First-principles data

compound & space group & case & method & remark & result \\
\hline
Ni_i in amorphous Al$_2$O$_3$ & - & energetically preferred site of each cell, arithmetic mean over cells & PBEsol on r2SCAN geometries & not checked against measurements; a learned potential made the glass; this method may prefer other sites; charge or spin leaves the guest in some cells; inside a band & (3+/2+) thermodynamic transition level above the valence band edge -0.43 eV \\
an extra Mo atom in hydrogenated amorphous carbon (a-C:H) with 36% H & - & mean over cells' lowest sites & DFT-r2SCAN & not checked against measurements; the glass is a bond-switching model; charge or spin leaves the guest in some cells; inside a band & (2+/1+) thermodynamic transition level above the valence band edge -0.96 eV \\
wurtzite BeO & P6$_3$mc, hexagonal & interstitial B atom (B$_{\mathrm{i}}$) & DD-RSH-CAM & a lower state may be missing; the guest may have taken a host atom's site; the host's gap may be too wide; this method missed its lab check & (3+/1+) thermodynamic transition level above the valence band edge 6.05 eV; (3+/1+) thermodynamic transition level below the conduction band edge 5.62 eV \\
hexagonal GaN & - & Cl substituting for N (Cl$_{\mathrm{N}}$) & HSE06 + a hydrogenic model with r2SCAN's band mass & the host's gap may be too narrow & (2+/1+) thermodynamic transition level above the valence band edge 3.10 eV; (2+/1+) thermodynamic transition level below the conduction band edge 0.11 eV; (1+/0) thermodynamic transition level above the valence band edge 3.19 eV; (1+/0) thermodynamic transition level below the conduction band edge 0.03 eV \\